We ran PBE on the (11-20) surface of CuPt-ordered Ga2AsSb (space group R3m) (8.5 Å film) and found that its average distance from each atom to its closest neighbor is 2.527 Å, its slab thickness between the outermost nuclei is 7.262 Å and its shortest interatomic distance is 2.466 Å.
We ran PBE on a (110)-oriented surface of fluorite-type CoSi₂ (space group Fm-3m, #225) (thickness t = 9.5 Å) and found that its average distance from each atom to its closest neighbor is 2.306 Å, its slab thickness between the outermost nuclei is 7.591 Å and its shortest interatomic distance is 2.304 Å.
When the (11-20) surface of Cu5Zn2 (space group R-3m) (6.6 Å film) is calculated with PBE, the average distance from each atom to its closest neighbor is 2.507 Å, the slab thickness between the outermost nuclei is 5.542 Å and the shortest interatomic distance is 2.444 Å.
When a (001)-oriented surface of orthorhombic Ag₂Se (thickness t = 7.7 Å) is calculated with PBE, the average distance from each atom to its closest neighbor is 2.564 Å, the slab thickness between the outermost nuclei is 6.594 Å and the shortest interatomic distance is 2.530 Å.
When a (010)-oriented surface of WSiGe (space group Pmmn, #59) (thickness t = 8.1 Å) is calculated with PBE, the average distance from each atom to its closest neighbor is 2.609 Å, the slab thickness between the outermost nuclei is 7.033 Å and the shortest interatomic distance is 2.519 Å.
We ran PBEsol on a (001)-oriented surface of fcc Au (thickness t = 8.2 Å) and found that its average distance from each atom to its closest neighbor is 2.858 Å, its slab thickness between the outermost nuclei is 6.043 Å and its shortest interatomic distance is 2.858 Å.
When a (010)-oriented surface of NaLiAl₂O₄ (space group C2/m, #12) (thickness t = 5.7 Å) is calculated with PBEsol, the average distance from each atom to its closest neighbor is 1.862 Å, the slab thickness between the outermost nuclei is 5.030 Å and the shortest interatomic distance is 1.752 Å.
When a (110)-oriented surface of ordered Hf₀.₅Zr₀.₅N (space group P4/mmm, #123) (thickness t = 9.1 Å) is calculated with PBE, the average distance from each atom to its closest neighbor is 2.198 Å, the slab thickness between the outermost nuclei is 6.979 Å and the shortest interatomic distance is 2.109 Å.
We ran PBE on the (010) surface of Ta2WMo3 (space group Amm2) (4.6 Å film) and found that its average distance from each atom to its closest neighbor is 2.611 Å, its slab thickness between the outermost nuclei is 2.346 Å and its shortest interatomic distance is 2.543 Å.
When a (010)-oriented surface of ordered NbAs₀.₅P₀.₅ (space group Imm2, #44) (thickness t = 3.4 Å) is calculated with PBEsol, the average distance from each atom to its closest neighbor is 2.429 Å, the slab thickness between the outermost nuclei is 4.779 Å and the shortest interatomic distance is 2.394 Å.
We ran PBE on a (100)-oriented surface of GaScO₃ (space group C2/m, #12) (thickness t = 6.3 Å) and found that its average distance from each atom to its closest neighbor is 1.900 Å, its slab thickness between the outermost nuclei is 4.199 Å and its shortest interatomic distance is 1.853 Å.
We ran r²SCAN on a (11-20)-oriented surface of rhombohedral LaAlO₃ (space group R-3c, #167) (thickness t = 5.4 Å) and found that its average distance from each atom to its closest neighbor is 1.941 Å, its slab thickness between the outermost nuclei is 4.613 Å and its shortest interatomic distance is 1.804 Å.
We ran PBEsol on a (0001)-oriented surface of TaNb₂Ru₉ (space group P-3m1, #164) (thickness t = 13.3 Å) and found that its average distance from each atom to its closest neighbor is 2.644 Å, its slab thickness between the outermost nuclei is 11.00 Å and its shortest interatomic distance is 2.596 Å.
We ran PBEsol on the (010) surface of InGa4P3As2 (space group Cm) (5.9 Å film) and found that its average distance from each atom to its closest neighbor is 2.384 Å, its slab thickness between the outermost nuclei is 4.748 Å and its shortest interatomic distance is 2.322 Å.
When the (001) surface of rammelsbergite (NiAs2) (space group Pnnm) (5.4 Å film) is calculated with r²SCAN, the average distance from each atom to its closest neighbor is 2.270 Å, the slab thickness between the outermost nuclei is 3.495 Å and the shortest interatomic distance is 2.249 Å.
When a (100)-oriented surface of TiPtSiGe (space group Pmn2₁, #31) (thickness t = 5.5 Å) is calculated with PBE, the average distance from each atom to its closest neighbor is 2.492 Å, the slab thickness between the outermost nuclei is 3.647 Å and the shortest interatomic distance is 2.349 Å.